Simulation summary

Within PBEsol, Ge3Bi4 in P-43m (2 GPa) is found to have a density of states within about 0.2 eV of the Fermi level of 0.189 states/eV per atom.

VMn3Se6 in R-3 (-0.8% (0001) biaxial strain) was studied in PBEsol, where its calculated band gap equals 0.00 eV.

SrAg2Te2 in C2/c was studied in r2SCAN, where its electron effective mass equals 0.23 m_e.

Within rSCAN, MnPdSeS3 in Cm (+0.8% uniaxial strain along [010]) is found to have a largest spin moment on one atom of 3.199 μB.

ZrTiZnGa in I-4m2 (-1.2% (001) biaxial strain) was studied in LDA, where its calculated band gap equals 0.00 eV.

BaRh2Ge2 in I4/mmm was studied in r2SCAN, where its density equals 7.586 g/cm³, its mean distance to the nearest neighbour equals 2.641 Å, its lattice constant a equals 4.190 Å, its lattice constant c equals 12.18 Å and its mean distance from the Ge site to its 4 nearest neighbours equals 2.433 Å.

Within optB88-vdW, SrZrTi2O7 in C2 (constrained to the CaZrTi2O7 lattice) (remark: doubtful) is found to have a hole mass (harmonic mean over directions) of 2.610 m_e.

BeAs2 in C2/c was studied in revTPSS, where its volume equals 19.0 Å³/atom.

ordered In0.25Ga0.75P in P3m1 (-2% (10-10) biaxial strain) was studied in r²SCAN+rVV10, where its electron effective mass equals 0.19 m_e.

Within r2SCAN, a sheet of TiS2 (+3% biaxial strain in its plane) is found to have an ionization potential of 6.40 eV.

Within mTASK, ordered Hf0.75Zr0.25S2 in R-3m is found to have a calculated smallest direct gap of 1.952 eV.

Fe6CoRh in P-4m2 was studied in PBEsol, where its formation energy equals 0.05 eV/atom.

Ti2WPt3 in P3m1 (12 GPa) was studied in MACE-MPA-0 (machine-learned potential), where its volume equals 15.0 Å³/atom.

Within r2SCAN, CaMgS2 in Pmmn is found to have a density of 2.479 g/cm³, a mean distance to the nearest neighbour of 2.521 Å, a lattice constant a of 3.848 Å, a lattice constant b of 4.884 Å, a lattice constant c of 9.161 Å and a mean distance from the Ca site to its 7 nearest neighbours of 3.031 Å.

Within PBEsol+D3, Li2BaSiSe4 in I-42m is found to have a calculated smallest direct gap of 2.019 eV. As measured, it has a band gap of 2.47 eV (tetragonal).

Within HSE06, Lu6TeO12 in R-3 is found to have a volume of 13.0 Å³/atom.